NiCu3RuCoW2 in C2/m, No. 12 | DFT-r2SCAN (remark: doubtful: the cell and its end members may not have kept one structure) | energy of mixing ΔE_mix (reference states: W2Ru2Cu3Ni and W2Co2Cu3Ni, both in space group Fmmm): -13.54 meV per atom